We ran r²SCAN+rVV10 on ordered Mg0.5Cd0.5PbO2 (space group I4mm, No. 107) (+1.6% biaxial strain in the (001) plane) and found that its calculated min. direct gap is 0.576 eV. When WGeSi (space group I4mm, No. 107) is calculated with r²SCAN, the mean atomic volume is 14.2 Å3/atom.